Simulation summary

Compound; Space group; System; Theory; Remark; Result; experiment
half-Heusler MnNiAs(110) slab; -; film thickness 6.0 Å; PBE; -; "electronic density of states near the Fermi level (within about 0.2 eV) 0.472 states/eV per atom; spin polarisation in the vicinity of the Fermi level 35.50 %; maximum spin magnetic moment on a single atom 3.647 Bohr magnetons"; -
MnSb; #194; -; PBEsol; -; "electronic density of states near the Fermi level (within about 0.2 eV) 0.725 states/eV per atom; average Fermi velocity 3.770 10⁵ m/s; spin polarisation in the vicinity of the Fermi level -23.06 %; maximum spin magnetic moment on a single atom 3.033 Bohr magnetons"; ordered moment = 3.3 μB (NiAs type, powder, for Mn, 293 K, magnetic form factor extrapolated to zero scattering vector, neutron diffraction)
B1 TaC; -; -; LDA; -; "electronic density of states near the Fermi level (within about 0.2 eV) 0.320 states/eV per atom; average Fermi velocity 9.505 10⁵ m/s"; -
L11 CoPt; -; -; PBEsol; -; "electronic density of states near the Fermi level (within about 0.2 eV) 1.051 states/eV per atom; average Fermi velocity 3.955 10⁵ m/s; spin polarisation in the vicinity of the Fermi level -64.55 %; maximum spin magnetic moment on a single atom 1.860 Bohr magnetons"; CoPt (CuAuI type, P4/mmm): ordered moment = 1.6 μB (for Co, atomically ordered)
Co2PdNi(110) slab; #47; film thickness 6.2 Å; PBEsol; -; "electronic density of states near the Fermi level (within about 0.2 eV) 1.191 states/eV per atom; spin polarisation in the vicinity of the Fermi level -74.16 %; maximum spin magnetic moment on a single atom 1.859 Bohr magnetons"; -
B2 CoAl(110) slab; -; film thickness 8.1 Å; PBEsol; -; electronic density of states near the Fermi level (within about 0.2 eV) 0.757 states/eV per atom; -
CoNiB2; Pmc21; (010) surface, 11.7 Å film; LDA; -; electronic density of states near the Fermi level (within about 0.2 eV) 0.544 states/eV per atom; -
VMoNi4; C2/m; -; r2SCAN; -; electronic density of states near the Fermi level (within about 0.2 eV) 0.736 states/eV per atom; -
Pb; -; (0001) surface slab, thickness ≈ 12 Å, Cd substituted for the outermost Pb; MS2; -; electronic density of states near the Fermi level (within about 0.2 eV) 0.484 states/eV per atom; -
PbSiGe2(11-20) slab; #160; film thickness 6.3 Å; PBEsol; -; electronic density of states near the Fermi level (within about 0.2 eV) 0.504 states/eV per atom; -
CoNiGeSi(100) slab; #4; film thickness 13.7 Å; LDA; -; electronic density of states near the Fermi level (within about 0.2 eV) 0.548 states/eV per atom; -
1T-TiSe2; #164; isolated sheet, layer count 1; LDA; -; electronic density of states near the Fermi level (within about 0.2 eV) 0.319 states/eV per atom; -
IrWO5(010) slab; #38; film thickness 5.9 Å; PBEsol; -; electronic density of states near the Fermi level (within about 0.2 eV) 0.415 states/eV per atom; -
WMo(010) slab; #65; film thickness 18.0 Å; PBE; -; electronic density of states near the Fermi level (within about 0.2 eV) 0.661 states/eV per atom; -
NbNi3; #59; -; r2SCAN; -; electronic density of states near the Fermi level (within about 0.2 eV) 0.617 states/eV per atom; -
HfZrSe2Te2; #6; isolated sheet, layer count 1; LDA; doubtful: differences from other cells or methods may come from unequal k-meshes, smearings or other settings; electronic density of states near the Fermi level (within about 0.2 eV) 0.198 states/eV per atom; -
Pd(001) slab; -; film thickness 13.8 Å; PBE; -; electronic density of states near the Fermi level (within about 0.2 eV) 2.264 states/eV per atom; -
TiW2(100) slab; #69; film thickness 4.8 Å; PBEsol; -; electronic density of states near the Fermi level (within about 0.2 eV) 1.115 states/eV per atom; -
rhombohedral Bi(10-11) slab; #166; film thickness 18.6 Å; PBEsol; doubtful; electronic density of states near the Fermi level (within about 0.2 eV) 0.193 states/eV per atom; -
Au3Li; Pm-3m; (111) surface, 9.2 Å film; PBEsol; doubtful; electronic density of states near the Fermi level (within about 0.2 eV) 0.264 states/eV per atom; -
δ′-Ti2N(100) slab; -; film thickness 8.2 Å; r2SCAN; -; electronic density of states near the Fermi level (within about 0.2 eV) 0.600 states/eV per atom; -
HfMoN2; P-6m2; (11-20) surface, 7.4 Å film; PBEsol; -; electronic density of states near the Fermi level (within about 0.2 eV) 0.659 states/eV per atom; -
AsP; -; (11-20) surface slab, thickness ≈ 9 Å, Si substituted for the outermost As; PBEsol; -; electronic density of states near the Fermi level (within about 0.2 eV) 0.530 states/eV per atom; -
CuAl2-type Zr2Rh(101) slab; -; film thickness 4.2 Å; WC; -; electronic density of states near the Fermi level (within about 0.2 eV) 1.223 states/eV per atom; -